When MgHg2SSe2 in P3m1, #156 is calculated with HSE06 hybrid DFT, the calculated bandgap is 0.00 eV.